Computed values

Task: estimate the DFT (r2SCAN) result for tetragonal As1 Na1 Rh1 (space group No. 129).
Answer: D_calc 5.87 g/cm³, energy relative to competing phases -19 meV atom⁻¹, cohesive energy of the solid 3.72 eV/atom and density of states at the Fermi level 0.67 per eV per atom

Q: What does DFT (r2SCAN) give for Ba2PdTiO5 (space group Pmm2)?
A: The D_calc is 6.56 g/cm³, the energy relative to competing phases is 20 meV atom⁻¹ and the cohesive energy of the solid is 5.68 eV/atom.

Q: What does r2SCAN+rVV10 give for BaNi2Sb2 (space group C2/m)?
A: The D_calc is 7.30 g/cm³, the cohesive energy of the solid is 4.14 eV/atom and the density of states at the Fermi level is 0.634 per eV per atom.

Task: estimate the PBE+U result for monoclinic Ca1 Co1 O6 Te2 (space group No. 14).
Answer: D_calc 5.31 g/cm³

Task: estimate the DFT (r2SCAN) result for monoclinic Lu2 Mo1 O6 (space group No. 15).
Answer: D_calc 8.21 g/cm³, energy relative to competing phases -31 meV atom⁻¹ and cohesive energy of the solid 6.65 eV/atom

Task: estimate the DFT (PBE) result for cubic perovskite AgMgF3 (space group Pm-3m).
Answer: D_calc 4.95 g/cm³, energy relative to competing phases 16 meV atom⁻¹ and cohesive energy of the solid 3.97 eV/atom

Q: What does DFT (r2SCAN) give for tetragonal Co1 Os1 (space group No. 123)?
A: The D_calc is 16.71 g/cm³, the energy relative to competing phases is 297 meV atom⁻¹ and the cohesive energy of the solid is 6.13 eV/atom.

Task: estimate the DFT (r2SCAN) result for cubic Al1 Fe1 Ir2 (space group No. 225).
Answer: D_calc 14.34 g/cm³, energy relative to competing phases 6 meV atom⁻¹, cohesive energy of the solid 6.24 eV/atom and density of states at the Fermi level 0.50 per eV per atom